Computed values

Formula, Case, Theory, Remark, Core-level Ga 2p3/2 binding-energy shift (relative to the substrate's own line) [eV]
pristine am-InGaZnO4 surface, "surface Ga atom (bonded to 3 O, and to Cl of the adsorbate; 1.9 Å below the adsorbate-free surface's top heavy atom) beside reacted BCl3 (split into BCl2 (on O and Zn) and Cl (on Ga)), at a coverage of 0.86/nm²", HSE06 ΔSCF on r2SCAN+rVV10 geometries, "its lab check passed, but had no case like this; one small patch, and a learned potential made the glass; other products may be lower", 0.29
bare GaN (10-10) substrate, "surface Ga atom (bonded to 3 N, and to C of the adsorbate; 0.2 Å above the adsorbate-free surface's top heavy atom) beside reacted SiMe3(NMe2) (split into C4H12NSi (on Ga and N) and CH3 (on Ga)), at a coverage of 1.01/nm²", HSE06 ΔSCF on r2SCAN+rVV10 geometries, "its lab check passed, but had no case like this; other products may be lower", 0.40
"fluorinated β-Ga2O3(010), with 2.9 terminal F and 8.7 bridging F per nm²", surface Ga atom (bonded to 2 O and 3 F; 1.2 Å below the surface's top heavy atom; one of 4 alike), PBEsol ΔSCF on r2SCAN+rVV10 geometries, "its lab check passed, but had no case like this; the surface is metastable, as it has a lower form", 0.94